Calculated properties

Sc2YSe3 (Immm); r²SCAN; interband ε2 (3 eV): 1.2; interband ε2 (5 eV): 7.2